DFT results

Within r²SCAN, VMo2Se6 (space group P-31m) is found to have a density of states within about 0.2 eV of the Fermi level of 0.340 states/eV per atom. Within GW (G0W0 from r2SCAN), Pb4CdS2Se3 (space group R3m, no. 160) (at 2 GPa) is found to have a calculated band gap of 0.7 eV. Pd5Ag2Se (space group I4mm, no. 107) was studied in vdW-DF-C09, where its density of states within about 0.2 eV of the Fermi level equals 0.576 states/eV per atom. Within vdW-DF-C09, TaS3 (space group Cmcm, no. 63) is found to have a density of states within about 0.2 eV of the Fermi level of 0.223 states/eV per atom. CB4Cl6O (space group R3m, no. 160) (at 0.5 GPa) was studied in r2SCAN+D4 (remark: doubtful), where its mean electron mass equals 2.09 electron masses. Ga2TeSe4 (space group I4/m, no. 87) (-1% uniaxial strain along [001]) was studied in SCAN+rVV10, where its mean electron mass equals 0.25 electron masses. Mg2InBi5 (space group I4/mmm) was studied in GGA-PBEsol, where its lowest optical phonon at the zone centre (negative if imaginary) equals -49.42 cm⁻¹. Ti4Mo3 (space group C2/m, no. 12) (+3% biaxial strain in the (100) plane, other dimensions held) was studied in r²SCAN, where its mean distance to the nearest neighbour equals 2.689 Å, its shortest distance from Mo to its first shell of neighbours equals 2.620 Å and its longest distance from Mo to its first shell of neighbours equals 2.837 Å. Ag3In2Sn2 (space group I4mm, no. 107) (-1% biaxial strain in the (001) plane) was studied in GGA-PBEsol, where its strain normal to the (001) plane equals 1.851 %. Within GGA-PBEsol, Ti2WCo6Ni3 (space group R3m, no. 160) is found to have an energy of formation of -0.3 eV per atom. Within r2SCAN+rVV10, Ag2TcF6 (space group P-3m1, no. 164) is found to have a calculated band gap of 0.0 eV. ZrIr2Si (space group Cmcm, no. 63) was studied in r²SCAN, where its volume equals 16 Å³ per atom. Within r2SCAN+D4, In4SiS3 (space group Fmmm, no. 69) is found to have a density of states within about 0.4 eV of the Fermi level of 0.233 states/eV per atom. MoCo5Pt6 (space group Immm, no. 71) was studied in EAM (force field), where its bulk modulus equals 235 GPa. Within HSEsol+SOC, TaNbN2 (space group Pmma, no. 51) is found to have a density of states within about 0.2 eV of the Fermi level of 0.122 states/eV per atom. SnGe5Se3TeS2 (space group Cm) was studied in HSE06, where its calculated smallest direct gap equals 0.259 eV.